First-principles data

Compound & Symmetry & Case & Theory & Remark & Result & expt. \\
\hline
ZnCd$_{4}$MgS$_{6}$ & P3m1, No. 156 & biaxially strained by +2.4% in the (10$\bar{1}$0) plane & DFT (r2SCAN) & - & hole conductivity effective mass (directional harmonic mean) 0.539 m₀; elastic strain energy 7.248 meV per atom; ⟨σ$_{∥}$⟩ (tension positive) 2.139 GPa & - \\
Ni$_{2}$PtFe & Fm$\bar{3}$m, No. 225 & - & MACE-MPA-0 (machine-learned potential) & - & elastic constant C$_{11}$ 167.0 GPa; elastic constant C$_{12}$ 213.0 GPa; elastic constant C$_{44}$ 107.0 GPa & - \\
SnTiBa$_{2}$O$_{6}$ & P4/mmm, No. 123 & uniaxial [001] strain of +2.4% & LDA+U & - & effective mass of electrons 0.31 m₀ & - \\
Pd$_{2}$CeSi$_{2}$ & I4/mmm, No. 139 & - & DFT (PBEsol) & - & magnetic moment per atom 0.06 μB/atom & - \\
wurtzite cuprous chloride & - & uniaxial [1$\bar{1}$00] strain of -0.8% & revPBE & - & hole conductivity effective mass (directional harmonic mean) 1.397 m₀; elastic strain energy 0.110 meV per atom; σ (uniaxial, tension positive) -0.195 GPa & unstrained CuCl (F-43m): hole mass 1.8 m_e (single crystal) \\
Zn2SSe & P-4m2 & +1.5% biaxial strain in the (110) plane, other dimensions held & DFT (PBE) & - & calculated minimum direct band gap 1.327 eV & - \\
MnP-type NiSi & Pnma & +1.6% biaxial strain in the (001) plane & PET-OMat-S (machine-learned potential) & doubtful: it relaxed to a cell whose proportions differ from the given one's by over 8% & elastic strain energy 4.417 meV per atom; ⟨σ$_{∥}$⟩ (tension positive) 3.576 GPa & - \\
wurtzite SiGe & P63mc & +1.5% biaxial strain in the (0001) plane & SCAN & - & calculated E$_{gap}$ 0.54 eV & Si0.5Ge0.5 (alloy, amorphous): optical gap 1.43 eV (film, hydrogenated a-Si,Ge:H, about 50 at.% Ge, magnetron sputtered, Tauc plot) \\